DFT results

a-In–Ga–Zn–O with cation ratio In:Ga:Zn = 2:3:1, O atom (bonded to 2 In and 2 Ga at 1.89 to 2.52 Å), defect-free quenched configuration #8 / HSE06 on r²SCAN geometries (remark: such values missed their lab check; a learned potential made the glass) / ¹⁷O QCC (C_Q): 3.68 MHz
amorphous InGaZnO4 (cooled at 270 K/ps), O atom (bonded to 1 Ga and 2 Zn; 3.00 Å from the defect) at an O vacancy with one H 2.1 Å away (charge -1; as H on metal; the missing O was bonded to 1 Ga and 3 Zn; the metals nearest to the vacant site are Ga at 1.7 Å, Zn at 1.8 Å, Zn at 2.0 Å, Zn at 2.6 Å and Zn at 2.7 Å) / HSE06 on r²SCAN geometries (remark: such values missed their lab check; a learned potential made the glass; it may ionize in a larger cell; metals trap two of the electrons, and in HSE06 such forms are almost never as stable as charge +1; includes a lasting rearrangement of the glass) / ¹⁷O QCC (C_Q): -4.57 MHz
a-Ga-Zn-O (cation ratio Ga:Zn = 1:1), O atom (bonded to 2 Ga and 1 Zn at 1.79 to 2.01 Å), defect-free quenched configuration #5 / r2SCAN (remark: such values missed their lab check; a learned potential made the glass) / ¹⁷O QCC (C_Q): 4.59 MHz / EFG asymmetry parameter η: 0.61
a-In-Ga-O (cation ratio In:Ga = 1:2), O atom (bonded to 3 Ga; 2.57 Å from the defect) at interstitial H (charge -1; as H on metal; nearest metals Ga at 1.8 Å, In at 2.0 Å, In at 2.1 Å, Ga at 3.0 Å and Ga at 3.6 Å) / LAK on r²SCAN geometries (remark: such values missed their lab check; a learned potential made the glass; usually not the lowest form at this charge) / ¹⁷O QCC (C_Q): 4.53 MHz
a-In-Zn-O (cation ratio In:Zn = 2:1), O atom (bonded to 2 In and 2 Zn; 3.41 Å from the defect) at an O vacancy (charge 0; the missing O was bonded to 3 In and 1 Zn; nearest metals In at 2.0 Å, In at 2.1 Å, In at 2.5 Å, Zn at 2.8 Å and In at 3.0 Å) / LAK on r²SCAN geometries (remark: such values missed their lab check; a learned potential made the glass; it may ionize in a larger cell; the sign means little, as η is near 1) / ¹⁷O QCC (C_Q): -2.28 MHz
amorphous In-Ga-Zn oxide (In:Ga:Zn = 1:4:1), O atom (bonded to 3 Ga; 2.86 Å from the defect) at interstitial H (charge -1; as H on metal; nearest metals Ga at 1.6 Å, Zn at 1.8 Å, Ga at 2.8 Å, Ga at 2.9 Å and Ga at 3.0 Å) / r2SCAN (remark: such values missed their lab check; a learned potential made the glass; usually not the lowest form at this charge) / ¹⁷O QCC (C_Q): 5.58 MHz / EFG asymmetry parameter η: 0.29
a-In-Zn-O (cation ratio In:Zn = 5:1), O atom (bonded to 4 In; 2.84 Å from the defect) at an O vacancy (charge +2; the missing O was bonded to 4 In; nearest metals In at 1.8 Å, In at 2.4 Å, In at 2.9 Å, In at 3.0 Å and Zn at 3.2 Å) / HSE06 on r²SCAN geometries (remark: such values missed their lab check; a learned potential made the glass) / ¹⁷O QCC (C_Q): -2.61 MHz
a-In-Ga-O (cation ratio In:Ga = 1:5), O atom (bonded to 1 In and 2 Ga; to 1 In and 1 Ga without the defect; 2.52 Å from the defect) at an O vacancy holding one H (charge -1; as H on metal; the missing O was bonded to 4 Ga; nearest metals Ga at 1.4 Å, Ga at 1.8 Å, Ga at 2.3 Å, Ga at 2.5 Å and Ga at 3.3 Å) / HSE06 on r²SCAN geometries (remark: such values missed their lab check; a learned potential made the glass; it may ionize in a larger cell; metals trap two of the electrons, and in HSE06 such forms are almost never as stable as charge +1) / ¹⁷O QCC (C_Q): 6.49 MHz
a-In-Ga-O (cation ratio In:Ga = 1:1), O atom (bonded to 1 In and 2 Ga; 3.98 Å from the defect) at interstitial H (charge +1; as a hydroxyl; nearest metals In at 2.5 Å, Ga at 2.5 Å, Ga at 2.7 Å, Ga at 3.1 Å and Ga at 3.1 Å) / HSE06 on r²SCAN geometries (remark: such values missed their lab check; a learned potential made the glass; includes a lasting rearrangement of the glass) / ¹⁷O QCC (C_Q): -6.00 MHz
a-In–Ga–Zn–O with cation ratio In:Ga:Zn = 2:1:3, O atom (bonded to 1 In and 2 Ga at 1.81 to 2.16 Å), defect-free quenched configuration #4 / r2SCAN (remark: such values missed their lab check; a learned potential made the glass) / ¹⁷O QCC (C_Q): 4.52 MHz / EFG asymmetry parameter η: 0.33
a-In–Ga–Zn–O with cation ratio In:Ga:Zn = 3:1:1, O atom (bonded to 2 In and 1 Ga at 1.82 to 2.19 Å), defect-free quenched configuration #7 / HSE06 on r²SCAN geometries (remark: such values missed their lab check; a learned potential made the glass) / ¹⁷O QCC (C_Q): 3.98 MHz
a-In-Ga-O (cation ratio In:Ga = 3:1), O atom (bonded to 3 In; 3.05 Å from the defect) at an O vacancy (charge +2; the missing O was bonded to 2 In and 2 Ga; nearest metals Ga at 2.0 Å, Ga at 2.1 Å, In at 2.6 Å, In at 2.7 Å and In at 3.6 Å) / HSE06 on r²SCAN geometries (remark: such values missed their lab check; a learned potential made the glass) / ¹⁷O QCC (C_Q): 4.49 MHz
a-In–Ga–Zn–O with cation ratio In:Ga:Zn = 3:2:1, O atom (bonded to 1 In and 2 Ga; 2.75 Å from the defect) at an O vacancy holding one H (charge +1; as H on metal; the missing O was bonded to 2 In and 2 Ga; nearest metals Ga at 1.8 Å, Ga at 2.1 Å, In at 2.5 Å, In at 2.6 Å and In at 3.6 Å) / HSE06 on r²SCAN geometries (remark: such values missed their lab check; a learned potential made the glass) / ¹⁷O QCC (C_Q): 4.24 MHz
amorphous-phase Ga2O3, O atom (bonded to 4 Ga; to 3 Ga without the defect; 3.95 Å from the defect) at an O vacancy holding one H (charge +1; as H on metal; the missing O was bonded to 3 Ga; nearest metals Ga at 1.8 Å, Ga at 2.2 Å, Ga at 2.3 Å, Ga at 3.1 Å and Ga at 3.6 Å) / r2SCAN (remark: such values missed their lab check; a learned potential made the glass; the sign means little, as η is near 1) / ¹⁷O QCC (C_Q): -2.31 MHz / EFG asymmetry parameter η: 0.92
a-Ga-Zn-O (cation ratio Ga:Zn = 1:2), O atom (neighbours Ga at 1.85 Å (which has 4 O), Ga at 1.90 Å (4 O), Zn at 1.94 Å (4 O); 2.88 Å from the defect) at an O vacancy (charge +2; the missing O was bonded to 1 Ga and 3 Zn; nearest metals Zn at 2.1 Å, Ga at 2.3 Å, Zn at 2.5 Å, Zn at 2.7 Å and Zn at 2.9 Å) / LAK on r²SCAN geometries (remark: such values missed their lab check; a learned potential made the glass; includes a lasting rearrangement of the glass) / ¹⁷O QCC (C_Q): 5.97 MHz / EFG asymmetry parameter η: 0.65
a-Ga-Zn-O (cation ratio Ga:Zn = 5:1), O atom (bonded to 2 Ga and 2 Zn; 3.52 Å from the defect) at interstitial H (charge -1; as a hydroxyl; nearest metals Ga at 2.3 Å, Ga at 2.4 Å, Ga at 2.6 Å, Zn at 2.7 Å and Ga at 3.1 Å) / HSE06 on r²SCAN geometries (remark: such values missed their lab check; a learned potential made the glass; metals trap two of the electrons) / ¹⁷O QCC (C_Q): 3.54 MHz